Simulation summary

DFT (PBEsol) run on Pt-Li compound PtLi₅ (space group C2/m, no. 12), with the lattice vectors of PtAu₅ finished: density of states within about 0.2 eV of the Fermi level = 0.405 states/eV per atom
r²SCAN+rVV10 run on C₂H₁₂Ga₂N₂ (space group P2₁/c, no. 14), sheared by +0.75% between the [001] and [010] axes (remark: doubtful) finished: hole mass (harmonic mean over directions) = 3.929 m_e
HSE06 hybrid DFT run on cobalt cadmium copper silicide (Co₆CdCu₂Si₃) (space group Cmmm, no. 65) finished: theoretical band gap = 0.00 eV
vdW-DF-cx run on In₂TeSe (space group Fmmm, no. 69), -2.25% biaxial strain parallel to (010) finished: volume = 29.2 Å³/atom
PBEsol+DMFT run on iron silver sulfide (Fe₂AgS₄) (space group Fd-3m, no. 227) (remark: not the ground state) finished: largest lasting moment of a d shell in the paramagnet = 1.234 μB, largest instantaneous moment of a d shell = 1.955 μB, mass enhancement of the quasiparticles = 2.359
r2SCAN meta-GGA run on sodium aluminum hydride (Na₂AlH₅) (space group P4/mmm, no. 123), +3.6% biaxial strain parallel to (110) finished: onset of strong absorption (10 per μm) = 5.193 eV, reflectance at 589 nm = 7.589 %, refractive index at 589 nm = 1.760, extinction coefficient at 589 nm = 0.000, refractive index at 193 nm = 2.607, extinction coefficient at 193 nm = 0.847
LAK run on sodium titanium oxide (NaTi₂O₄) (space group Fd-3m, no. 227) finished: density of states within about 0.4 eV of the Fermi level = 0.333 states/eV per atom
r2SCAN meta-GGA run on MgPb3SnTe5 (space group R3m), R3m order with 7% unlike pairs finished: volume = 32.7 Å³/atom
vdW-DF3-opt2 run on Ga2NP (space group R3m), at 8 GPa finished: density of states within about 0.2 eV of the Fermi level = 0.078 states/eV per atom
r²SCAN+rVV10 run on Fe-Ni-Pb compound Fe₂Ni₉Pb (space group P4/mmm, no. 123), with the lattice vectors of Fe₂Ni₉Ge finished: density of states within about 0.4 eV of the Fermi level = 0.544 states/eV per atom, spin polarisation near the Fermi level = -45.58 %, largest spin moment on one atom = 3.158 μB
MACE-MPA-0 (machine-learned potential) run on Ta-Ni compound Ta₇Ni (space group Im-3m, no. 229), +2.25% biaxial strain parallel to (110) finished: volume = 17.7 Å³/atom
r2SCAN meta-GGA run on Al-Ga-Sn-Bi compound AlGaSnBi₂ (space group I-4m2, no. 119) (remark: doubtful: it includes the strain energy of another functional's geometry) finished: energy relative to the P4/nmm order = 0.673 meV/atom
DFT (PBEsol) run on copper lead tungsten sulfide (Cu₆PbWS₈) (space group F-43m, no. 216) finished: volume = 19.8 Å³/atom
HSE06 hybrid DFT run on MnReB8 (space group P2/m), on the lattice of MnFeB8 finished: theoretical band gap = 0.00 eV
rMS-RPBEl run on ZrTe (space group P63mc) finished: energy relative to the P-6m2 structure = 584.9 meV/atom
PBEsol+U run on Lu9ZnGa2 (space group Cmmm), on the lattice of Y9ZnGa2 finished: density of states within about 0.4 eV of the Fermi level = 1.076 states/eV per atom
PET-OMAD-S (machine-learned potential) run on SrMoNO2 (space group P4/mmm) finished: shear modulus (Hill average) = 111.3 GPa, Young's modulus (Hill average) = 282.2 GPa, elastic constant C11 = 369.2 GPa, elastic constant C12 = 121.3 GPa, elastic constant C13 = 97.67 GPa, elastic constant C33 = 454.3 GPa
EAM (force field) run on Ta-Mo compound Ta₆Mo (space group I4/mmm, no. 139), under biaxial strain of -4.5% in the (110) plane, other dimensions fixed finished: energy relative to the unstrained cell = 114.4 meV/atom, mean in-plane stress, positive in tension = -25.75 GPa
PET-OMat-S (machine-learned potential) run on Hf3NbO8 (space group P-4m2), -0.75% biaxial strain in the (001) plane finished: energy relative to the unstrained cell = 2.133 meV/atom, mean in-plane stress, positive in tension = -4.156 GPa
HSE06 hybrid DFT run on Zr-Ir-Co compound Zr₂IrCo (space group R-3m, no. 166) finished: energy of formation = -0.82 eV/atom
DFT-LDA run on lanthanum oxide (LaO₂) (space group Fm-3m, no. 225) finished: volume = 14.8 Å³/atom
SevenNet-l3i5+D3(BJ) (machine-learned potential) run on Se2F (space group C2/m) finished: energy of formation = -0.60 eV/atom
DFT (PBEsol) run on Y-Pt-Hg compound Y₃Pt₂Hg₃ (space group P-62m, no. 189) finished: theoretical band gap = 0.00 eV
rev-vdW-DF2 run on Ta-Pd-Au compound TaPd₂Au (space group R-3m, no. 166) finished: density of states within about 0.2 eV of the Fermi level = 0.673 states/eV per atom, mean Fermi velocity = 5.458 10⁵ m/s